Compound	Case	Method	Remark	Result
Mg impurity at the (10-11) symmetric tilt boundary with [1-210] tilt axis in hexagonal close-packed Ru	on a Ru site at a distance of 1.9 Å from the grain boundary plane, 1 solute atom per 0.66 nm² of boundary	r2SCAN	this method missed its lab check	segregation energy from substitutional solution in bulk ruthenium (negative when the solute is bound) -0.21 eV
Mo segregant at the N-terminated Ru(0001)/TiN(111) coincidence interface	interfacial solute density of one atom per 1.01 nm², 16:13 surface cells in coincidence at 13.9°, TiN side strained by 0.3% and 0.3%	RPBE	not checked against measurements; an idealized interface, with no sites tried inside the TiN	solute segregation energy to the lowest-energy site from a substitutional site in bulk Ru (negative if bound) -0.95 eV